Simulation summary

[LDA] Bi2O2Se (I4/mmm), (101) surface, 3.7 Å film: E_vac − E_CBM = 3.88 eV
[PBE+D3] Hg2P3Cl (C2/c, #15), (001) surface plane, 7.5 Å thick layer: IP = 5.27 eV
[RPBE] CoW2B2 (Immm, #71), (100) surface plane, 4.7 Å thick layer: density of states N(E) averaged over approximately E_F ± 0.2 eV = 0.826 states/eV per atom
[rev-vdW-DF2] GeSb2Se4 (R3m, #160), sheet, 1-layer-thick film (remark: doubtful): IP = 5.03 eV
[PET-OMat-S (machine-learned potential)] AlGa3PAs3 (Cm, #8), (010) surface plane, 6.0 Å thick layer: surface energy σ = 0.67 J m-2
[PBE] SiC (carborundum) (P3m1, #156), neutral silicon vacancy (V_Si) (site 1 of 3), 24-atom simulation cell: average nearest-neighbor outward relaxation at the defect site = 0.266 Å, maximum change in position of a host atom = 0.283 Å
[PBE] L10 ZnNi, neutral zinc on the nickel site (Zn_Ni), 32-atom simulation cell: average nearest-neighbor outward relaxation at the defect site = 0.028 Å, maximum change in position of a host atom = 0.063 Å
[HSE06@PBE] tetragonal barium tin tetrafluoride, sheet, 1-layer-thick film: IP = 6.37 eV
[PBE] Al2GaInP4 (P-42m, #111): unit-cell parameter a = 5.622 Å, c-axis lattice parameter = 5.599 Å
[LDA] Sn2Cu5Ag (Amm2, #38), cobalt replacing copper (Co_Cu) (site 1 of 3), 1/20 substitution: density of states N(E) averaged over approximately E_F ± 0.4 eV = 0.325 states/eV per atom
[vdW-DF-C09] AuNi (C2/m, #12), (001) surface plane, 8.6 Å thick layer (remark: doubtful: it includes the strain energy of another functional's geometry): surface energy σ = 2.07 J m-2
[PBE] GaIn5Pt3 (I-4m2, #119), (100) surface plane, 4.5 Å thick layer: work function Φ = 4.28 eV
[PBEsol] NbTi3N4 (P4/mmm, #123), (110) surface plane, 8.6 Å thick layer: work function Φ = 2.90 eV
[MACE-MPA-0 (machine-learned potential)] TaP (tantalum monophosphide) (I4_1md, #109): V/N = 15.5 Å³ per atom
[PBE+D3(BJ)] BiSbTe2 (P3m1, #156), neutral tellurium on the bismuth site (Te_Bi) (site 1 of 3), 36 atoms per supercell, pure elements as reference (remark: doubtful): formation energy E_f = 1.12 eV
[r2SCAN+rVV10] CoC2N2S2 (C2/m, #12): magnetization M = 0.33 μ_B/atom